Simulation summary

crystal & space group & case & theory & remark & isotropic hyperfine coupling constant of ¹⁷⁷Hf [MHz] & ¹⁷⁷Hf anisotropic hyperfine parameter b (A∥ = a + 2b) [MHz] \\
\hline
monoclinic HfO2 & P21/c & S on O's site next to W on Hf's site, charge -1, spin 3/2, on the O site with 3 Hf at a mean 2.08 Å, about C1 symmetry, nucleus: Hf with 6 O at 2.09 to 2.21 Å and 1 S at 2.40 Å, 4.39 Å from the atom with the most spin & PBEsol on HSE06 geometries & hardly checked against measurements for such a metal; the isotropic part lacks core polarization & 8.90 & 0.60 \\